First-principles data

low-density non-crystalline InGaZnO₄ (mass density 5.24 g/cm³), O atom (bonded to 1 Ga and 2 Zn; 3.65 Å from the defect) at interstitial H (charge -1; as a hydroxyl; nearest metals Ga at 2.4 Å, Zn at 2.5 Å, Zn at 2.5 Å, In at 2.6 Å and In at 3.1 Å) by LAK on r2SCAN geometries (remark: such values missed their lab check; a learned potential made the glass; metals trap two of the electrons, and in HSE06 such forms are almost never as stable as charge +1; includes a lasting rearrangement of the glass) → NQCC C_Q for ¹⁷O 4.79 MHz